{"compound": "the reaction Mo((CH3)3CN)2(N(CH3)2)2* → Mo((CH3)3CN)2(CH3NCH2)(N(CH3)2)* + H* on Si-terminated Mo5Si3(110)", "method": "r²SCAN+rVV10//rev-vdW-DF2", "remark": "this method puts whole depositions too far uphill", "reaction energy (each species adsorbed separately) [eV]": 0.00}
{"compound": "an O vacancy near the interface of amorphous ZrO2 on amorphous Al2O3", "system": "5.2 Å into the amorphous Al2O3 from interface 1", "method": "r2SCAN", "remark": "one site in one model; a metastable level in HSE06; a nearby site is lower; a lower state of another sort isn't counted; a lower structure may be missing; the same calculation in HSE06 missed its lab check", "transition level above valence band of amorphous ZrO2 (+2/+1) [eV]": 1.92}
{"compound": "magnesia (MgO)", "system": "magnesium-site vacancy next to oxygen-site nitrogen, charge +1, spin 1, about Cs symmetry, nucleus: O with 6 Mg at 2.09 to 2.18 Å, 2.81 Å from the atom with the most spin, mean of 2 alike", "method": "PBEsol on HSE06 geometries", "isotropic ¹⁷O hyperfine coupling a [MHz]": -0.97, "axial ¹⁷O hyperfine coupling b (A∥ = a + 2b) [MHz]": -1.99, "quadrupole coupling eQVzz/h of ¹⁷O [MHz]": 0.55, "net spin on the atom (in its Voronoi cell) [electrons]": 0.022}
{"compound": "reaction Al(CH3)* → Al* + CH3* on Al/Ir-terminated IrAl(110) precovered with 9.8 Al per nm²", "system": "surface cell area 1.02 nm²", "method": "rev-vdW-DF2", "remark": "this method missed its lab check on clean surfaces' barriers; the search may have missed a lower arrangement of the layer", "reverse activation barrier from the separately adsorbed products [eV]": 0.69, "energy of the transition state less that on the clean surface, both relative to the gas [eV]": -0.21}
{"compound": "adsorbed O3 on bare Ni(100)", "system": "coverage 1.04 per nm², reacted: split into 3 × O (on Ni), 2 O-O bonds opened", "method": "vdW-DF2", "remark": "the same calculation in r2SCAN+rVV10 missed its lab check; other products may be lower", "reactive adsorption energy from the gas (negative if exothermic) [eV]": -8.25}
{"compound": "unsupported 6-cation-layer (001) slab cleaved from ferroelectric o-Hf0.5Zr0.5O2 (Pca21)", "system": "[001] polar axis, layer-by-layer Hf/Zr ordering, HF adsorption on both faces (1 per face per 26 Å²), faces assigned by as-cut polarity", "method": "PBEsol on r²SCAN+rVV10 geometries", "remark": "not checked against measurements; the film left that phase as it relaxed, and what it became depends on the search", "excess energy per surface area (mean of both faces, relative to the crystal and free HF at 0 K) [J/m²]": 0.053, "energy relative to the bulk monoclinic (P21/c) phase and free HF at 0 K [meV per cation]": 70.5}
{"compound": "bare a-Al2O3 slab", "system": "ligand transfer O* + MoF6 → O-MoF5* + F*, which hands F to a top Al atom (originally bonded to 3 O), 1.11 nm² surface cell", "method": "r²SCAN+rVV10", "remark": "one patch of a glass that a learned potential made", "Bader charge of the reacting O atom at the transition state [e]": -1.24, "Bader charge of the reacting Al atom at the transition state [e]": 2.59, "Bader charge of the reacting Mo atom at the transition state [e]": 3.15, "Bader charge of the reacting F atom at the transition state [e]": -0.85}
{"compound": "gas-phase dissociative ionization e⁻ + AsMe2(NEtMe) → AsMe(NEtMe)⁺ + CH3 + 2 e⁻", "method": "B2GP-PLYP-D3(BJ)//ωB97X-D3(BJ)", "remark": "not checked against measurements", "thermochemical threshold energy at 0 K [eV]": 8.71}
{"compound": "monoclinic hafnium dioxide", "system": "hafnium-site tungsten next to hafnium-site silicon, net magnetization 2 μB (q = -2), 1 μB (q = -3), metastable geometry for q = -2", "method": "HSE06", "remark": "the pair isn't bound at some charges; such barriers missed their lab check, and real ones can be far lower", "classical capture barrier from the configuration-coordinate curves (electron capture at charge -2) [eV]": 0.08, "Marcus capture barrier (electron capture at charge -2) [eV]": 0.08}
{"compound": "gas-phase dissociation CrO2(NMe2)2⁻ → CrO(NMe2)2⁻ + O", "method": "ωB97M-V//ωB97X-D3(BJ)", "remark": "not checked against measurements; the double hybrid and the other functionals disagree", "dissociation energy at 0 K [eV]": 5.38}
{"compound": "ordered Ga0.75Al0.25P", "space_group": "P-43m, no. 215", "system": "aluminum-site iron, ordered alloy, under the most favorable growth conditions for the defect, Δμ_Fe = -0.09 eV and Δμ_Al = -0.69 eV relative to the elemental phases", "method": "r²SCAN with HSE06 band edges", "remark": "not checked against measurements", "formation energy with Fermi level at valence band top (charge 0) [eV]": 1.47, "formation energy with Fermi level at valence band top (charge -1) [eV]": 2.55, "formation energy with Fermi level at valence band top (charge -2) [eV]": 4.56, "formation energy with Fermi level in mid gap [eV]": 1.40}
{"compound": "antipolar Pbca phase of HfO2 with Sc substituted on 12.5% of the cation sites and 3.12% of the O sites vacant for charge compensation", "system": "coherent with the (111) plane of the polar phase at +2% biaxial strain, in its own most stable orientation, one SQS supercell (Hf28Sc4O62)", "method": "LDA", "remark": "not checked against measurements", "shortest edge of the pseudocubic cell [Å]": 5.027, "middle edge of the pseudocubic cell [Å]": 5.036, "longest edge of the pseudocubic cell [Å]": 5.200}